Calculated properties

## α-aluminium oxide in R-3c, no. 167, (N_{O} + Ca_{Al}) complex, defect charge of 0
DFT (r2SCAN) results
remark: such values missed their lab check
initial-state chemical shift of the oxygen 1s binding energy for one atom 3.2 Å from the centre of the defect, referenced to the perfect lattice: -0.08 eV
initial-state O 1s core-level binding-energy shift relative to the perfect crystal (single atom 3.4 Å from the defect center, lower value of the 2 inequivalent sites at that distance): -0.73 eV
O 1s BE shift vs. defect-free bulk in the initial-state approximation (single atom 3.4 Å from the defect centre, higher-valued of 2 environments at this distance): -0.01 eV
initial-state chemical shift of the oxygen 1s binding energy for one atom 4.1 Å from the centre of the defect, referenced to the perfect lattice: 0.54 eV

## ZrSiO4 (zirconium(IV) silicate) in I4_1/amd, no. 141, (Y_{Zr} + La_{Zr}) complex, charge 0, spin 1, about C1 symmetry, nucleus: O with 1 Si at 1.65 Å and 2 Zr at 2.18 to 2.30 Å, 2.27 Å from the atom with the most spin
hybrid DFT (HSE06) results
remark: the defect's images may have set the spin's place
principal component of A(¹⁷O) with the smallest absolute value: -0.22 MHz
¹⁷O HFC principal value A_ii (second largest in magnitude): 0.46 MHz
largest-magnitude principal value of the ¹⁷O hyperfine tensor: -76.5 MHz
core contribution to the ¹⁷O Fermi contact term: 21.5 MHz

## amorphous In-Ga-Zn oxide (In:Ga:Zn = 1:4:1), O atom (bonded to 1 In and 2 Ga; 2.87 Å from the defect) at an O vacancy holding two H (charge 0; as two H on metals; the missing O was bonded to 3 Ga; nearest metals Ga at 2.1 Å, Ga at 2.3 Å, Ga at 2.9 Å, Zn at 3.0 Å and Ga at 3.2 Å)
LAK on r2SCAN geometries results
remark: such values missed their lab check; a learned potential made the glass; includes a lasting rearrangement of the glass; the sign means little, as η is near 1
C_Q(¹⁷O): -5.42 MHz

## polar orthorhombic (Pca21) HfO2 with Ca on 6.25% of the cation sites and W on 6.25% of the cation sites, stress-free, one quasi-random Hf28Ca2W2O64 cell, lowest unconstrained path found for polarization reversal in 32 formula units
HSE06 on r2SCAN+rVV10 geometries results
remark: not checked against measurements
energy barrier to polarisation reversal, ΔE_b: 26.2 meV per formula unit

## adsorbed CH3 on a bare monoclinic ZrO2 (-111) surface, adsorbed without dissociation, 0.75/nm²
HSE06-D3//r2SCAN+rVV10 results
remark: not checked against measurements
energy of adsorption, negative when adsorption is favorable: -0.48 eV

## P at the Σ11 (332)[1-10] STGB in fcc Cu, substitutional (Cu replaced), solute loading 0.83 atoms per nm²
PBEsol + Landauer transport results
remark: the same calculation in r2SCAN missed its lab check on pure metals' clean boundaries; may not be converged
Δγ_GB (specific resistance change from the clean GB): 0.057 fΩ m²
resistance-area product: 0.239 fΩ m²
⟨R⟩, average electron reflection probability: 21.1 %
Landauer conductance divided by cross-sectional area: 0.8846 ×10¹⁵ S/m²

## fluorinated rutile-type TiO2(110) with 5.2 F/nm² in on-top sites and 5.2 F/nm² in bridge sites, surface Ti atom (bonded to 4 O and 2 F, and to O of the adsorbate; 1.5 Å below the adsorbate-free surface's top heavy atom) beside intact adsorbed MeOH, surface coverage 0.87 nm⁻²
r2SCAN ΔSCF on r2SCAN+rVV10 geometries results
remark: its lab check passed, but had no case like this; one of several forms of this termination; the surface is metastable, as it has a lower form; its calibration, in a metal, may not carry over; less sure, as electrons probably drifted into a level that the hole pulls down; functionals disagree widely; less sure for a transition metal in a compound
binding energy E_b of the titanium 2p3/2 level with respect to the vacuum level of the surface without adsorbates (calibrated to one measured line): 465.84 eV

## clean Si(111)(2×2), adatom–rest-atom model, C atom (bonded to H and 2 C; C-C 1.34 to 1.48 Å; one of 2 alike) of intact adsorbed aniline, surface coverage 0.65 nm⁻²
r2SCAN ΔSCF on r2SCAN+rVV10 geometries results
remark: not checked against measurements; the real surface's full reconstruction is left out
initial-state part of the C 1s shift (relative to C bonded to H and 2 C in gaseous aniline, a mean over 2 such atoms): 0.98 eV

## the gas-phase protolysis Ga(CH3)2(NH2) + NH3 → Ga(CH3)(NH2)2 + CH4
ωB97M-V//ωB97X-D3(BJ) results
quantum tunnelling correction factor at 100 °C from the Eckart model for the highest transition state: 8.2
quantum tunnelling correction factor at 200 °C from the Eckart model for the highest transition state: 3.1
quantum tunnelling correction factor at 300 °C from the Eckart model for the highest transition state: 2.1
quantum tunnelling correction factor at 400 °C from the Eckart model for the highest transition state: 1.7

## bare W(110), reaction SiCl4 → SiCl3* + Cl* (dissociative adsorption), 1.13 nm² cell
r2SCAN+rVV10 results
zero-point energy correction to the adsorption energy before reaction: 0.01 eV

## orthorhombic Hf0.5Zr0.5O2 between W(001) electrodes with 6.0 more O per nm², O atom (bonded to 1 W at 2.03 Å and 2 Zr at 2.12 to 2.15 Å; 3.1 Å from the defect's centre; 2.2 Å into the orthorhombic Hf0.5Zr0.5O2 from the electrode's outer plane that the polarization points towards) at N on O's site (in the electrode's outer plane that the polarization points towards) in a stack
PBEsol ΔSCF on r2SCAN geometries results
remark: atoms' shifts narrowly missed their lab check; one small model of the interface; the stack has a lower, rebuilt form; includes a wider rearrangement of the stack; atoms move off their sites; the shift's zero is unsure by a few tenths of an eV
O 1s CLS referenced to the mean line 3 to 5.5 Å from the electrode in the orthorhombic Hf0.5Zr0.5O2 without the defect: -0.03 eV
initial-state part of the O 1s shift (relative to the mean line 3 to 5.5 Å from the metal in the orthorhombic Hf0.5Zr0.5O2 without the defect): 0.61 eV
final-state (screening) part of the O 1s shift (relative to the mean line 3 to 5.5 Å from the metal in the orthorhombic Hf0.5Zr0.5O2 without the defect): -0.64 eV

## layered hexagonal (held flat) AlN with Mg on 8.33% of the cation sites and V on 4.17% of the cation sites, stress-free, one quasi-random Al42Mg4V2N48 cell
DFT (r2SCAN) results
remark: not checked against measurements
lattice parameter a: 3.315 angstrom
c-axis lattice constant: 4.163 angstrom

## wurtzite GaN in P63mc, S on N's site next to a vacancy of Ga, charge +1, spin 3/2, about C3v symmetry, nucleus: Ga with 4 N at 1.94 to 1.98 Å, 4.95 Å from the atom with the most spin
r2SCAN on HSE06 geometries results
remark: the ground state is unsure; the isotropic part lacks core polarization; in a test radical the isotropic part was over 25% off the all-electron value
Fermi contact term for ⁶⁹Ga: -3.00 MHz
axial hyperfine coupling constant b of ⁶⁹Ga (with A∥ = a + 2b): 0.18 MHz

## amorphous ternary oxide containing indium and gallium in a mole ratio of 1 to 5, Ga atom (bonded to 4 O; 3.80 Å from the defect) at an O vacancy (charge 0; the missing O was bonded to 3 Ga; nearest metals Ga at 1.4 Å, Ga at 1.8 Å, Ga at 2.2 Å, Ga at 3.4 Å and Ga at 3.4 Å)
DFT (r2SCAN) results
remark: such values missed their lab check; a learned potential made the glass
gallium-71 quadrupolar coupling C_Q: 28.7 MHz
η_Q: 0.69

## AlHCl* → AlH* + Cl*, Al/Cu-terminated η2-CuAl(001), axes b < c < a
rev-vdW-DF2 results
remark: this method missed its lab check; the saddle has no imaginary mode on a rigid slab
transition-state energy relative to the adsorbed reactant: 0.29 eV

## body-centered cubic columbium, Hf_{Nb}
DFT (r2SCAN) results
remark: the same calculation in PBEsol missed its lab check
relaxation volume: 3.7 Å³
rate of change of formation energy with (110) in-plane biaxial tensile strain: -19 meV/%
formation energy change per unit tensile strain under [100] uniaxial stress: -12 meV/%